Ba3ZrAl2O9 [P-3m1]; MACE-MPA-0 (machine-learned potential); formation energy -2.9 eV per atom
GeSnO3 [R-3c]; r²SCAN; formation energy -1.3 eV per atom
CuGaAl [F-43m]; GGA-PBEsol; formation energy -0.2 eV per atom
Au2CdSiTe4 [I-42m]; optB88-vdW (remark: doubtful: it includes the strain energy of another functional's geometry); formation energy -0.1 eV per atom
ordered SnS0.2Se0.4Te0.4 [R-3m]; DFT-LDA (remark: doubtful: it includes the strain energy of another functional's geometry); formation energy -0.4 eV per atom
Pd5InAs [P4/mmm]; MS-PBEl; formation energy -0.5 eV per atom
MgZnCdSe2Te [P1]; optB88-vdW (remark: doubtful: it includes the strain energy of another functional's geometry); formation energy -0.8 eV per atom
Ag2Mg2In2TeSe5 [P1]; mBEEF (remark: doubtful: it includes the strain energy of another functional's geometry); formation energy -0.7 eV per atom